According to r²SCAN, Ni2GaSb in P-6m2 (on the lattice of Ni2SnSb) has a product of resistivity and electron mean free path in the ab plane of 7.318 10⁻¹⁶ Ω m² and a ρλ along the c-axis of 17.09 10⁻¹⁶ Ω m².
At the OFR2 level, Au (gold) in Fm-3m, No. 225 (-1.5% uniaxial strain along [001]) shows a product of resistivity and electron mean free path in the ab plane of 8.357 10⁻¹⁶ Ω m² and a ρλ along the c-axis of 8.476 10⁻¹⁶ Ω m².
According to GGA-PBEsol, intermetallic BaPtCuZn in R3m, No. 160 has a product of resistivity and electron mean free path in the ab plane of 15.49 10⁻¹⁶ Ω m², a ρλ along the c-axis of 35.39 10⁻¹⁶ Ω m², a ν (Hill average) of 0.324, a longitudinal wave velocity of the polycrystalline aggregate of 3.337 km/s, a vt (polycrystal) of 1.702 km/s and a Debye temperature derived from elastic moduli of 201.7 K.
According to GGA-PBEsol, intermetallic LuZr3 in P4/mmm, No. 123 has a product of resistivity and electron mean free path in the ab plane of 8.238 10⁻¹⁶ Ω m² and a ρλ along the c-axis of 9.738 10⁻¹⁶ Ω m².
According to r²SCAN, intermetallic ZrAuCu in P-6m2, No. 187 has a product of resistivity and electron mean free path in the ab plane of 13.92 10⁻¹⁶ Ω m² and a ρλ along the c-axis of 8.520 10⁻¹⁶ Ω m².
According to GGA-PBEsol, SrPt2Zn3 in P6/mmm has a product of resistivity and electron mean free path in the ab plane of 14.96 10⁻¹⁶ Ω m², a ρλ along the c-axis of 6.987 10⁻¹⁶ Ω m², a ν (Hill average) of 0.317, a longitudinal wave velocity of the polycrystalline aggregate of 4.013 km/s, a vt (polycrystal) of 2.077 km/s and a Debye temperature derived from elastic moduli of 264.4 K.
At the r²SCAN level, intermetallic PtAu in P-3m1, No. 164 shows a product of resistivity and electron mean free path in the ab plane of 6.695 10⁻¹⁶ Ω m² and a ρλ along the c-axis of 11.49 10⁻¹⁶ Ω m².
At the GGA-PBEsol level, the hafnium titanium silicide HfTiSi in P4/nmm, No. 129 shows a product of resistivity and electron mean free path in the ab plane of 10.09 10⁻¹⁶ Ω m², a ρλ along the c-axis of 18.20 10⁻¹⁶ Ω m² and a ν (Hill average) of 0.297.
At the GGA-PBEsol level, RhGa2In in I-4m2 shows a product of resistivity and electron mean free path in the ab plane of 9.252 10⁻¹⁶ Ω m² and a ρλ along the c-axis of 13.47 10⁻¹⁶ Ω m².
According to GGA-PBEsol, Y3Ru2Zn in P4/mmm has a product of resistivity and electron mean free path in the ab plane of 9.879 10⁻¹⁶ Ω m², a ρλ along the c-axis of 15.85 10⁻¹⁶ Ω m², a ν (Hill average) of 0.310, a longitudinal wave velocity of the polycrystalline aggregate of 4.497 km/s, a vt (polycrystal) of 2.360 km/s and a Debye temperature derived from elastic moduli of 289.6 K.
According to r²SCAN, intermetallic RuRh2Pt in I4/mmm, No. 139 has a product of resistivity and electron mean free path in the ab plane of 4.236 10⁻¹⁶ Ω m² and a ρλ along the c-axis of 6.118 10⁻¹⁶ Ω m².
According to GGA-PBEsol, intermetallic SrRhNiGa2 in I-4m2, No. 119 has a product of resistivity and electron mean free path in the ab plane of 21.80 10⁻¹⁶ Ω m², a ρλ along the c-axis of 13.36 10⁻¹⁶ Ω m², a ν (Hill average) of 0.281, a longitudinal wave velocity of the polycrystalline aggregate of 4.347 km/s, a vt (polycrystal) of 2.397 km/s and a Debye temperature derived from elastic moduli of 302.8 K.
At the r²SCAN level, B2 ruthenium monoaluminide (-1.2% uniaxial strain along [001]) shows a product of resistivity and electron mean free path in the ab plane of 5.572 10⁻¹⁶ Ω m², a ρλ along the c-axis of 5.322 10⁻¹⁶ Ω m², a strain energy of 1.527 meV/atom and a longitudinal stress in uniaxial tension (+) or compression (−) of -3.129 GPa.
At the GGA-PBEsol level, the calcium ruthenium platinum silicide CaRuPtSi2 in I-4m2, No. 119 shows a product of resistivity and electron mean free path in the ab plane of 18.36 10⁻¹⁶ Ω m², a ρλ along the c-axis of 13.29 10⁻¹⁶ Ω m², a ν (Hill average) of 0.245, a longitudinal wave velocity of the polycrystalline aggregate of 5.728 km/s, a vt (polycrystal) of 3.330 km/s and a Debye temperature derived from elastic moduli of 431.3 K.
According to GGA-PBEsol, the tantalum niobium vanadium nitride TaNbVN3 in P-6, No. 174 has a product of resistivity and electron mean free path in the ab plane of 25.08 10⁻¹⁶ Ω m², a ρλ along the c-axis of 28.90 10⁻¹⁶ Ω m², a ν (Hill average) of 0.259, a longitudinal wave velocity of the polycrystalline aggregate of 7.444 km/s, a vt (polycrystal) of 4.244 km/s and a Debye temperature derived from elastic moduli of 641.9 K.
According to r²SCAN, the zinc tantalum nitride ZnTaN2 in P4/mmm, No. 123 (on the lattice of MgTaN2) has a product of resistivity and electron mean free path in the ab plane of 10.70 10⁻¹⁶ Ω m² and a ρλ along the c-axis of 12.76 10⁻¹⁶ Ω m².
At the GGA-PBEsol level, intermetallic CaScTaAu2 in I-4m2, No. 119 shows a product of resistivity and electron mean free path in the ab plane of 45.70 10⁻¹⁶ Ω m², a ρλ along the c-axis of 35.69 10⁻¹⁶ Ω m², a ν (Hill average) of 0.415, a longitudinal wave velocity of the polycrystalline aggregate of 3.394 km/s, a vt (polycrystal) of 1.295 km/s and a Debye temperature derived from elastic moduli of 155.2 K.
At the GGA-PBEsol level, the tantalum vanadium carbide TaV2C2 in R-3m, No. 166 shows a product of resistivity and electron mean free path in the ab plane of 10.44 10⁻¹⁶ Ω m², a ρλ along the c-axis of 9.916 10⁻¹⁶ Ω m², a ν (Hill average) of 0.267, a longitudinal wave velocity of the polycrystalline aggregate of 6.871 km/s, a vt (polycrystal) of 3.876 km/s and a Debye temperature derived from elastic moduli of 579.3 K.
According to r²SCAN, the strontium palladium antimonide SrPd2Sb in R-3m, No. 166 has a product of resistivity and electron mean free path in the ab plane of 11.71 10⁻¹⁶ Ω m² and a ρλ along the c-axis of 114.5 10⁻¹⁶ Ω m².
According to r²SCAN, intermetallic PdAu2Zn in P4mm, No. 99 has a product of resistivity and electron mean free path in the ab plane of 10.42 10⁻¹⁶ Ω m² and a ρλ along the c-axis of 9.996 10⁻¹⁶ Ω m².
According to GGA-PBEsol, intermetallic BaSrAu2 in P4/mmm, No. 123 has a product of resistivity and electron mean free path in the ab plane of 13.13 10⁻¹⁶ Ω m², a ρλ along the c-axis of 14.02 10⁻¹⁶ Ω m², a ν (Hill average) of 0.316, a longitudinal wave velocity of the polycrystalline aggregate of 2.686 km/s, a vt (polycrystal) of 1.392 km/s and a Debye temperature derived from elastic moduli of 152.3 K.
At the r²SCAN level, intermetallic Pt2CdCu in P4mm, No. 99 shows a product of resistivity and electron mean free path in the ab plane of 7.669 10⁻¹⁶ Ω m² and a ρλ along the c-axis of 12.21 10⁻¹⁶ Ω m².
According to GGA-PBEsol, Si3C in R3m (at 7.5 GPa) has a product of resistivity and electron mean free path in the ab plane of 11.15 10⁻¹⁶ Ω m² and a ρλ along the c-axis of 13.03 10⁻¹⁶ Ω m².
According to GGA-PBEsol, PdCuSb2 in P-3m1 (on the lattice of PdAuSb2) has a product of resistivity and electron mean free path in the ab plane of 10.76 10⁻¹⁶ Ω m² and a ρλ along the c-axis of 14.78 10⁻¹⁶ Ω m².